gaseous COBr, name: bromooxocarbon by ωB97M-V//ωB97X-D3(BJ) -> bromine 4p content of the orbital vacated by vertical electron removal 50 %, carbon 2s content of the orbital vacated by vertical electron removal 20 %, carbon 2p content of the orbital vacated by vertical electron removal 15 %, oxygen 2p content of the orbital vacated by vertical electron removal 13 %, hole-orbital RMS radius (vertical ionisation) 1.7 Å
gaseous NBr3, name: nitrogen tribromide by ωB97M-V//ωB97X-D3(BJ) -> bromine 4p content of the orbital vacated by vertical electron removal 58 %, nitrogen 2p content of the orbital vacated by vertical electron removal 34 %, nitrogen 2s content of the orbital vacated by vertical electron removal 6 %, hole-orbital RMS radius (vertical ionisation) 1.9 Å
gaseous AsHBr2, name: dibromoarsine by ωB97M-V//ωB97X-D3(BJ) -> bromine 4p content of the orbital vacated by vertical electron removal 59 %, arsenic 4p content of the orbital vacated by vertical electron removal 24 %, arsenic 4s content of the orbital vacated by vertical electron removal 9 %, hydrogen 1s content of the orbital vacated by vertical electron removal 7 %, hole-orbital RMS radius (vertical ionisation) 2.1 Å
gaseous RuBr2(CO)2, name: dibromodicarbonylruthenium by ωB97M-V//ωB97X-D3(BJ) -> bromine 4p content of the orbital vacated by vertical electron removal 63 %, ruthenium 4d content of the orbital vacated by vertical electron removal 33 %, hole-orbital RMS radius (vertical ionisation) 2.3 Å
gaseous SbF2Br, name: bromodifluoroantimony by ωB97M-V//ωB97X-D3(BJ) -> bromine 4p content of the orbital vacated by vertical electron removal 64 %, antimony 5s content of the orbital vacated by vertical electron removal 13 %, antimony 5p content of the orbital vacated by vertical electron removal 12 %, fluorine 2p content of the orbital vacated by vertical electron removal 10 %, hole-orbital RMS radius (vertical ionisation) 1.9 Å
gaseous CCl2Br2, name: dibromodichloromethane by ωB97M-V//ωB97X-D3(BJ) -> bromine 4p content of the orbital vacated by vertical electron removal 94 %, chlorine 3p content of the orbital vacated by vertical electron removal 5 %, hole-orbital RMS radius (vertical ionisation) 2.1 Å
gaseous SiH2FBr, name: bromofluorosilane by ωB97M-V//ωB97X-D3(BJ) -> bromine 4p content of the orbital vacated by vertical electron removal 83 %, hydrogen 1s content of the orbital vacated by vertical electron removal 15 %, hole-orbital RMS radius (vertical ionisation) 1.6 Å